Crystal  Space group  Method  Result
chalcopyrite CuAlS2  I-42d  PBEsol, with HSE06's band energies  ρ_acoustic/ρ_total for holes, to the nearest 5% 5 %; hole transport lifetime τtr 44 fs; hole mobility μh along the tetragonal, trigonal or hexagonal c axis 85 cm²/(V s); full-matrix-element hole mobility along the axis where it is largest 85 cm²/(V s); thermopower magnitude at a hole density of 10¹⁸ cm⁻³ from the same model 470 μV K⁻¹; hole density-of-states effective mass (HSE06 bands) 1.14 m_0
chalcopyrite As2BeSn  -  PBEsol, with HSE06's band energies  ρ_acoustic/ρ_total for holes, to the nearest 5% 5 %; hole transport lifetime τtr 140 fs; hole mobility μh along the tetragonal, trigonal or hexagonal c axis 530 cm²/(V s); full-matrix-element hole mobility along the axis where it is largest 810 cm²/(V s); thermopower magnitude at a hole density of 10¹⁸ cm⁻³ from the same model 320 μV K⁻¹; hole density-of-states effective mass (HSE06 bands) 0.30 m_0
2H-CuScO2  P63/mmc  PBEsol, with HSE06's band energies  ρ_acoustic/ρ_total for holes, to the nearest 5% 10 %; hole transport lifetime τtr 8 fs; hole mobility μh along the tetragonal, trigonal or hexagonal c axis 1 cm²/(V s); full-matrix-element hole mobility along the axis where it is largest 6 cm²/(V s); thermopower magnitude at a hole density of 10¹⁸ cm⁻³ from the same model 750 μV K⁻¹; hole density-of-states effective mass (HSE06 bands) 14.60 m_0
β-gallium(II) sulfide  P6_3/mmc  PBEsol, with HSE06's band energies  ρ_acoustic/ρ_total for holes, to the nearest 5% 10 %; hole transport lifetime τtr 19 fs; hole mobility μh along the tetragonal, trigonal or hexagonal c axis 140 cm²/(V s); full-matrix-element hole mobility along the axis where it is largest 140 cm²/(V s); thermopower magnitude at a hole density of 10¹⁸ cm⁻³ from the same model 450 μV K⁻¹; hole density-of-states effective mass (HSE06 bands) 1.14 m_0
hexagonal AlS (aluminum monosulfide)  P6_3/mmc  PBEsol, with HSE06's band energies  ρ_acoustic/ρ_total for holes, to the nearest 5% 5 %; hole transport lifetime τtr 12 fs; hole mobility μh along the tetragonal, trigonal or hexagonal c axis 74 cm²/(V s); full-matrix-element hole mobility along the axis where it is largest 74 cm²/(V s); thermopower magnitude at a hole density of 10¹⁸ cm⁻³ from the same model 570 μV K⁻¹; hole density-of-states effective mass (HSE06 bands) 3.45 m_0
Mg2CdTe3  Cc  PBEsol, with HSE06's band energies  ρ_acoustic/ρ_total for holes, to the nearest 5% 10 %; hole transport lifetime τtr 20 fs; full-matrix-element hole mobility along the axis where it is largest 45 cm²/(V s); thermopower magnitude at a hole density of 10¹⁸ cm⁻³ from the same model 490 μV K⁻¹; hole density-of-states effective mass (HSE06 bands) 1.14 m_0; weighted hole mobility μ(m*_DOS/me)^(3/2) 53 cm²/(V s)
monoclinic Be2Te3Zn  Cc  PBEsol, with HSE06's band energies  ρ_acoustic/ρ_total for holes, to the nearest 5% 15 %; hole transport lifetime τtr 63 fs; full-matrix-element hole mobility along the axis where it is largest 290 cm²/(V s); thermopower magnitude at a hole density of 10¹⁸ cm⁻³ from the same model 400 μV K⁻¹; hole density-of-states effective mass (HSE06 bands) 0.58 m_0; μW for holes 120 cm²/(V s)
cubic ordered Cd0.25Zn0.75S  P-43m  PBEsol, with HSE06's band energies  ρ_acoustic/ρ_total for holes, to the nearest 5% 10 %; hole transport lifetime τtr 21 fs; full-matrix-element hole mobility along the axis where it is largest 37 cm²/(V s); thermopower magnitude at a hole density of 10¹⁸ cm⁻³ from the same model 530 μV K⁻¹; hole density-of-states effective mass (HSE06 bands) 1.63 m_0; weighted hole mobility μ(m*_DOS/me)^(3/2) 76 cm²/(V s)
tetragonal AgAlCd2Se4  I-42m  PBEsol, with HSE06's band energies  ρ_acoustic/ρ_total for holes, to the nearest 5% 5 %; hole transport lifetime τtr 16 fs; hole mobility μh along the tetragonal, trigonal or hexagonal c axis 38 cm²/(V s); full-matrix-element hole mobility along the axis where it is largest 38 cm²/(V s); thermopower magnitude at a hole density of 10¹⁸ cm⁻³ from the same model 500 μV K⁻¹; hole density-of-states effective mass (HSE06 bands) 1.55 m_0
ilmenite sodium antimonate  -  PBEsol, with HSE06's band energies  ρ_acoustic/ρ_total for holes, to the nearest 5% 5 %; hole transport lifetime τtr 2 fs; hole mobility μh along the tetragonal, trigonal or hexagonal c axis 0.0 cm²/(V s); full-matrix-element hole mobility along the axis where it is largest 0.0 cm²/(V s); thermopower magnitude at a hole density of 10¹⁸ cm⁻³ from the same model 830 μV K⁻¹; hole density-of-states effective mass (HSE06 bands) 23.89 m_0
BaHoAgSe3  Cmcm  PBEsol, with HSE06's band energies  ρ_acoustic/ρ_total for holes, to the nearest 5% 0.00 %; hole transport lifetime τtr 12 fs; full-matrix-element hole mobility along the axis where it is largest 57 cm²/(V s); thermopower magnitude at a hole density of 10¹⁸ cm⁻³ from the same model 430 μV K⁻¹; hole density-of-states effective mass (HSE06 bands) 0.63 m_0; weighted hole mobility μ(m*_DOS/me)^(3/2) 17 cm²/(V s)
Cs3ErTe3  C2/m  PBEsol, with HSE06's band energies  ρ_acoustic/ρ_total for holes, to the nearest 5% 0.00 %; hole transport lifetime τtr 3 fs; full-matrix-element hole mobility along the axis where it is largest 2 cm²/(V s); thermopower magnitude at a hole density of 10¹⁸ cm⁻³ from the same model 570 μV K⁻¹; hole density-of-states effective mass (HSE06 bands) 2.49 m_0; weighted hole mobility μ(m*_DOS/me)^(3/2) 7 cm²/(V s)
rhombohedral ordered In1.5Al0.5O3  R-3  PBEsol, with HSE06's band energies  ρ_acoustic/ρ_total for holes, to the nearest 5% 10 %; hole transport lifetime τtr 6 fs; hole mobility μh along the tetragonal, trigonal or hexagonal c axis 3 cm²/(V s); full-matrix-element hole mobility along the axis where it is largest 3 cm²/(V s); thermopower magnitude at a hole density of 10¹⁸ cm⁻³ from the same model 730 μV K⁻¹; hole density-of-states effective mass (HSE06 bands) 11.70 m_0
tetragonal Al3CuP2Se2  P-4m2  PBEsol, with HSE06's band energies  ρ_acoustic/ρ_total for holes, to the nearest 5% 5 %; hole transport lifetime τtr 31 fs; hole mobility μh along the tetragonal, trigonal or hexagonal c axis 35 cm²/(V s); full-matrix-element hole mobility along the axis where it is largest 61 cm²/(V s); thermopower magnitude at a hole density of 10¹⁸ cm⁻³ from the same model 510 μV K⁻¹; hole density-of-states effective mass (HSE06 bands) 1.40 m_0